Calculations on an O atom (bonded to 1 Ga and 2 Zn; to 1 In, 1 Ga and 2 Zn without the defect; 3.02 Å from the defect) at an O vacancy (charge 0; the missing O was bonded to 1 Ga and 2 Zn; nearest metals Ga at 1.5 Å, Zn at 1.5 Å, Zn at 2.2 Å, Ga at 3.2 Å and Ga at 3.6 Å) in amorphous InGaZnO4 with LAK on r2SCAN geometries (remark: such values missed their lab check; a learned potential made the glass; the sign means little, as η is near 1) yield a ¹⁷O NMR quadrupolar coupling parameter C_Q of 3.24 MHz.